Calculated properties

Formula	System	Functional	Enthalpy of mixing from the two-dimensional end members BiSbSeTe2 and ScSbSeTe2 of the same structure type [meV per atom]
ScBiSb2Se2Te4	two-dimensional (2D) nanosheet	SevenNet-0 (machine-learned potential)	7.780